Calculated properties

Na2Ca3Al2F14 (I213) was studied in DFT (r2SCAN), where its absolute value of eQV_zz/h at the calcium nucleus equals 1.79 MHz, its maximum calcium nuclear quadrupole resonance (NQR) frequency equals 0.355 MHz, its aluminum electric field gradient (V_zz) equals 0.108 ×10²¹ V/m², its asymmetry parameter of the electric field gradient at Al equals 0.00, its absolute value of eQV_zz/h at the aluminum nucleus equals 0.383 MHz and its maximum aluminum nuclear quadrupole resonance (NQR) frequency equals 0.115 MHz.

RbPb2BiO4 (C2) was studied in DFT (r2SCAN), where its absolute value of eQV_zz/h at the bismuth nucleus equals 744 MHz and its maximum bismuth nuclear quadrupole resonance (NQR) frequency equals 121 MHz.

Ca2PdPt3Al4 (P-4m2) was studied in DFT (r2SCAN), where its absolute value of eQV_zz/h at the palladium nucleus equals 159 MHz and its maximum palladium nuclear quadrupole resonance (NQR) frequency equals 47.6 MHz.

Sr2ThHfP4 (P2/m) was studied in r2SCAN+rVV10, where its absolute value of eQV_zz/h at the hafnium nucleus equals 443 MHz and its maximum hafnium nuclear quadrupole resonance (NQR) frequency equals 94.7 MHz.

CaCoF5 (P21/c) was studied in r2SCAN+U, where its absolute value of eQV_zz/h at the cobalt nucleus equals 209 MHz and its maximum cobalt nuclear quadrupole resonance (NQR) frequency equals 43.8 MHz.

NaGdCoWO6 (P21) was studied in r2SCAN+U, where its absolute value of eQV_zz/h at the gadolinium nucleus equals 348 MHz, its maximum gadolinium nuclear quadrupole resonance (NQR) frequency equals 176 MHz, its cobalt electric field gradient (V_zz) equals 9.89 ×10²¹ V/m², its asymmetry parameter of the electric field gradient at Co equals 0.19, its absolute value of eQV_zz/h at the cobalt nucleus equals 100 MHz and its maximum cobalt nuclear quadrupole resonance (NQR) frequency equals 21.4 MHz.

Within DFT (r2SCAN), Ba5MgIn2 (I4/mcm) is found to have an absolute value of eQV_zz/h at the indium nucleus of 188 MHz and a maximum indium nuclear quadrupole resonance (NQR) frequency of 30.4 MHz.

Within r2SCAN+U+rVV10, VOBrCl (C2) is found to have an absolute value of eQV_zz/h at the oxygen nucleus of 0.798 MHz, a maximum oxygen nuclear quadrupole resonance (NQR) frequency of 0.238 MHz, a bromine electric field gradient (V_zz) of -26.0 ×10²¹ V/m², an asymmetry parameter of the electric field gradient at Br of 0.23, an absolute value of eQV_zz/h at the bromine nucleus of 194 MHz and a maximum bromine nuclear quadrupole resonance (NQR) frequency of 97.9 MHz.